Calculations on Ca4Ag3In (space group R-3m) with r2SCAN yield a mean Bader basin volume V_Bader of Ca of 15.2 Å³, a mean Bader basin volume V_Bader of Ag of 35.2 Å³ and a mean Bader basin volume V_Bader of In of 40.4 Å³.